When antifluorite PtK2Br6 is calculated with r²SCAN, the volumetric mass density is 4.484 g/cm³, the average nearest-neighbour interatomic distance is 2.747 Å, the unit-cell parameter a is 10.37 Å and the Pt-site bond length averaged over the 6 nearest neighbours is 2.484 Å. Experimentally, it has a density of 4.66 g/cm³ and a = 10.38 Å (K2PtCl6 type (J1_1)).
We ran HSE06@PBE on Ba2HfZrO6 [P4/mmm] (+2.25% uniaxial strain along [001]) and found that its computed direct band gap is 5.337 eV.
We ran PBE on hexagonal Hf3Si3N8 [P-6, hexagonal] (constrained to the Ge3Si3N8 lattice) and found that its computed direct band gap is 1.317 eV.
When monoclinic Nb2LiKO6 [C2, monoclinic] ((001) biaxial strain, ε_∥ = +2.4%, ε_⊥ = 0) is calculated with r²SCAN (remark: doubtful), the electron effective mass m* is 2.64 mₑ.
When Au5Cu3Sn8 [P2/m] (+1% uniaxial strain along [001]) is calculated with PET-MAD-S 1.6 (machine-learned potential), the mean atomic volume is 21.4 Å³/atom.
When rhombohedral ZrBaPCl [R3m, rhombohedral] is calculated with PW91, the density of states N(E) averaged over approximately E_F ± 0.2 eV is 0.387 states/eV per atom and the mean Fermi speed is 2.349 10⁵ m/s.
We ran PBE+D4 on orthorhombic B4N3As [Pmm2, orthorhombic] (+0.5% equibiaxial strain in (100)) and found that its density of states N(E) averaged over approximately E_F ± 0.2 eV is 0.050 states/eV per atom.
When CsCl-type AgCl is calculated with GFN1-xTB (tight binding), the total energy with respect to the NaCl-type structure is 48.65 meV/atom.
We ran rev-vdW-DF2 on H [Cmmm] (+1.5% shear strain between [010] and [100]) and found that its electron effective mass m* is 0.84 mₑ.
We ran PBEsol on monoclinic Ni3PtGeSi3 [Pm, monoclinic] ((001) biaxial strain, ε_∥ = +2%, ε_⊥ = 0) and found that its average nearest-neighbour interatomic distance is 2.345 Å, its minimum distance from Ni to its nearest neighbors is 2.267 Å and its maximum first-shell Ni–neighbour separation r_max is 2.842 Å.
We ran PBE on tetragonal Ti2NbSr3O9 [P4/mmm, tetragonal] (-3% equibiaxial strain in (001)) and found that its mean atomic volume is 12.2 Å³/atom.
When monoclinic HfSi2N4 [Cc, monoclinic] (under 6 GPa pressure) is calculated with PBEsol, the mean atomic volume is 10.3 Å³/atom.